r2SCAN predicts that L12 trititanium aluminide (Pm-3m, #221) has a unscreened plasma energy of free electrons of 2.79 eV, a lowest plasmon of 16.59 eV, a plasmonic quality −ε1/ε2 at 633 nm of 0.01, a sunlight absorbed by an opaque piece of 39 %, a daylight through a 10 nm film of 19 % and a mean interband ε2 from 800 to 2500 nm of 48.
r²SCAN+rVV10 predicts that C12H24N3O12Tb (R3) (remark: 4f levels left out) has an energy above hull of 89 meV/atom and a density of 2.14 g/cm³.
r2SCAN gives Fe6ZnGe6 (P6/mmm) a unscreened plasma energy of free electrons of 2.37 eV, a least unscreened plasma energy over polarisations of 1.84 eV, a lowest plasmon of 17.96 eV, a sunlight absorbed by an opaque piece of 42 %, a daylight through a 10 nm film of 19 % and a width of hyperbolic range of 0.00 eV.
r2SCAN gives Sc4Pd15In (P4/mmm, #123) an absorption of a small sphere in water (400 to 700 nm) of 9.8 μm²/μm³ and an absorption of a small sphere in water (700 to 1350 nm) of 5.9 μm²/μm³.
r2SCAN predicts that BaPF (Cmcm) has an elastic constant (C44) of 22.6 GPa, an elastic constant (C55) of 26.5 GPa and an elastic constant (C66) of 37.0 GPa.
r2SCAN gives Sc4SbS3 (P6_3/mmc, #194) a states at the Fermi level per eV per atom of its element (Sc 3d) of 0.94, a states at the Fermi level per eV per atom of its element (Sb 5s) of 0.006, a states at the Fermi level per eV per atom of its element (Sb 5p) of 0.14 and a states at the Fermi level per eV per atom of its element (S 3p) of 0.067.
r²SCAN+U predicts that NaLiFe2Si4O12 (C2, #5) has a largest spin moment within a sphere of 4.01 μB.
r2SCAN gives Zr3PdGa3 (C2/m) an elastic constant (C11) of 219 GPa, an elastic constant (C12) of 107 GPa, an elastic constant (C13) of 81.8 GPa, an elastic constant (C22) of 172 GPa, an elastic constant (C23) of 106 GPa and an elastic constant (C33) of 200 GPa.